Simulation summary

Crystal & Space group & Case & Theory & Remark & Result \\
\hline
S4 Sc3 & C2/m & - & MGGAC & - & electronic density of states near the Fermi level (within about 0.2 eV) 0.295 states/eV per atom \\
C1 Hf4 Mg2 N1 & P3̄m1 & - & DFT-PBEsol & - & formation enthalpy -0.74 eV atom⁻¹ \\
Al3 B2 In1 N6 & P1 & - & DFT-PBEsol & - & volume per atom 9.4 Å3/atom \\
Sr4TiCoO8 & Cmmm & - & DFT-PBEsol & - & volume per atom 12.7 Å3/atom \\
Fe1 H6 Li1 Na2 & P3̄m1 & spins parallel & DFT-r2SCAN & - & volume per atom 10.8 Å3/atom \\
C8H20AuF6N4P & C2/m & at 2 GPa & HSE06+D3 & doubtful & average electron effective mass 1.62 m0 \\
B2SbAs & Cm & - & DFT-PBEsol & - & volume per atom 15.7 Å3/atom \\
Ba1 Ge6 Pt2 Sr1 & Amm2 & - & DFT-PBEsol & - & formation enthalpy -0.69 eV atom⁻¹ \\